crystal, symmetry, case, method, remark, result
"polar orthorhombic (Pca21) Hf0.5Zr0.5O2 with Al on 6.25% of the cation sites, Ti on 3.12% of the cation sites and compensating vacancies on 1.56% of the O sites", -, "stress-free, one quasi-random Zr15Hf14Al2TiO63 cell", DFT (LDA), not checked against measurements, lattice constant a 5.182 Å; b 4.966 Å; lattice constant c 5.001 Å
AlRu, "Pm-3m, no. 221", "step kink (step edge ∥ [1-11]) on the (110) surface, unreconstructed, from the vicinal (10 7 -2) surface with kinks 12.0 Å apart and terraces 8.9 Å wide, the sort of kink that has 0.5 more Al atoms than the crystal and its terraces would have, for the Al atom with 7 neighbours within 3.09 Å", DFT-PBEsol, -, outward displacement from the bulk position normal to the vicinal surface -0.15 Å; mean signed deviation of bond lengths from their bulk values -2.7 %
oxygen vacancy near the interface of nitridation-treated SiO₂ on the polar surfaces of 4H-SiC, -, "2.3 Å into the amorphous SiO2 from interface 1, the Si face, (0001), of 4H-SiC against nitrided SiO2, total charge +1, reaction: Si-H-Si → Si-Si + H on a nearby anion", DFT-HSE06, one path at one site in one model; the products have a lower arrangement; not checked against measurements, energy of reaction (final minus initial state) 1.38 eV
W, "Im-3m, no. 229", "Rh randomly substituted for W, 3.0 per 100 lattice sites, atoms at rest, averaged over directions", LDA + Kubo-Greenwood on PBEsol geometries, -, residual resistivity ρ_0 17.6 micro-ohm cm; ρ_res/c (c = defect concentration) 5.9 μΩ cm per % of sites
a shorted capacitor of polar (Pca21) Hf0.5Zr0.5O2 (001) between RuAl(110) electrodes, -, "8 cation planes thick, ordered alloy, CsCl-type RuAl strained to fit the film, abrupt single-domain model, polarization counted from cubic fluorite, with 1 O removed for each outermost cation at its top interface, polarized away from the top interface", r2SCAN+rVV10, the same calculation in HSE06 missed its lab check, electron barrier height for polarization directed away from the interface 1.50 eV; electron injection barrier at the electrode to which the polarization points 1.77 eV; φ_Bp at the interface where P points from the electrode into the film 3.13 eV; hole barrier Φ_h at the interface with positive bound polarization charge 2.87 eV
a single Ni adatom on Cu(111) under 3% of biaxial compression, -, -, r2SCAN+rVV10, functionals disagree on its spin, "d_min(adatom–Cu) at the lowest-energy adsorption site 2.33 Å; adatom height at the lowest-energy site, relative to the outermost atom of the clean surface 1.81 Å; q_Bader at the most stable adsorption site 0.14 e; adatom local spin magnetic moment, magnitude, by Hirshfeld analysis at the energetically most favourable site 1.04 μ_B; hcp-site energy referenced to the fcc site 0.012 eV"
formation of SiH₃SiH₂* and H* from Si₂H₆* on the Co/Si-terminated CoSi(100) slab with Cl preadsorbed at an areal density of 8.5 nm⁻², -, 1.17 nm² cell, r2SCAN+rVV10//rev-vdW-DF2, "the same calculation in rev-vdW-DF2 missed its lab check on clean surfaces' barriers; the surface itself rearranges; it may split as it lands; the layer rearranges into a higher form than its reference, and a lower one may exist; the slab's lower magnetic state isn't used", forward activation barrier from the adsorbed reactant 0.95 eV
ordered Mg₀.₅Zn₀.₅Se, "P-4m2, no. 115", "F at an interstitial site (Fᵢ), an ordered alloy", DFT-HSE06, a lower state may be missing; this method missed its lab check, highest thermodynamically stable charge state 1 e; lowest charge state that is stable -1 e